DFT results

Au4Cu5Zn intermetallic [C2/m, monoclinic], (1 0 0)-oriented surface, 13.4 Å film by r2SCAN => calculated VBM–CBM gap 0.00 eV
Fe4Pt3Pd2 intermetallic [C2/m, monoclinic] by vdW-DF-cx (remark: doubtful: it includes the strain energy of another functional's geometry) => E_form -0.12 eV/atom